1. gas-phase dissociative electron attachment e⁻ + HfCp2Me2 → HfCp2Me⁻ + CH3: B2GP-PLYP-D3(BJ)//ωB97X-D3(BJ) (remark: not checked against measurements) thermochemical threshold energy at 0 K 2.69 eV
2. diamond cubic Si [Fd-3m], N on Si's site, charge 0, spin 1/2, about C3v symmetry, nucleus: Si with 3 Si at 2.32 Å, with the most spin: PBEsol on HSE06 geometries net spin on the atom (in its Voronoi cell) 0.399 electrons
3. diamond-cubic Ge, Mn_Ge, net spin 4 μB at charge -1 and 5 μB at charge -2: DD-r2SCAN mass-weighted displacement ΔQ between the charge states (-1/-2) 1.94 amu^½ Å, largest displacement of an atom between the charge states (-1/-2) 0.07 Å
4. amorphous In-Ga-Zn oxide (In:Ga:Zn = 3:1:1), Zn atom (bonded to 4 O; 2.60 Å from the defect) at interstitial H (charge +1; as a hydroxyl; nearest metals In at 2.5 Å, Zn at 2.6 Å, In at 2.8 Å, In at 2.8 Å and Zn at 2.8 Å): LAK on r2SCAN geometries (remark: such values missed their lab check; a learned potential made the glass; includes a lasting rearrangement of the glass) quadrupole coupling C_Q of ⁶⁷Zn 23.9 MHz